First-principles data

Q: What does SevenNet-0 (machine-learned potential) give for TaPtSe₂Te₂ in Pm (remark: doubtful: it includes the strain energy of another functional's geometry)?
A: The formation energy from the elements is -0.47 eV per atom.

Q: What does PET-OMat-S (machine-learned potential) give for Ti3C2 MXene in P63/mmc?
A: The formation energy from the elements is -0.74 eV per atom.

Q: What does PET-OMAD-S (machine-learned potential) give for ordered Ga₀.₅Al₀.₅Sb in Cm?
A: The formation energy from the elements is 0.03 eV per atom.

Task: estimate the PET-OMAD-S (machine-learned potential) result for GeCP₂H₅I₃ in Amm2 (remark: doubtful: it relaxed to a cell whose proportions differ from the given one's by over 8%).
Answer: formation energy from the elements 0.07 eV per atom

Q: What does MACE-MPA-0 (machine-learned potential) give for intermetallic MoAl₅ in P6₃22?
A: The formation energy from the elements is -0.25 eV per atom.

Task: estimate the MACE-MPA-0+D3(BJ) (machine-learned potential) result for ordered Mg₂Ge₀.₅Sn₀.₅O₄ in P2/m.
Answer: formation energy from the elements -2.49 eV per atom

Q: What does GGA-PBEsol give for intermetallic Co₂HfGa₂ in I4/mmm?
A: The formation energy from the elements is -0.30 eV per atom.

Q: What does GGA-PBE give for Co2NiCu in I4/mmm?
A: The formation energy from the elements is 0.10 eV per atom.

Task: estimate the rev-vdW-DF2 result for Pb3SeTe2 in P-6m2.
Answer: formation energy from the elements -0.47 eV per atom

Q: What does GGA-PBEsol give for YHfN2 in P4/mmm?
A: The formation energy from the elements is -1.90 eV per atom.

Q: What does PET-OMat-S (machine-learned potential) give for ZrSi₅C₆ in P3m1?
A: The formation energy from the elements is -0.12 eV per atom.

Task: estimate the WC result for Cd₇S₆Se in R3m (remark: doubtful: it includes the strain energy of another functional's geometry).
Answer: formation energy from the elements -0.60 eV per atom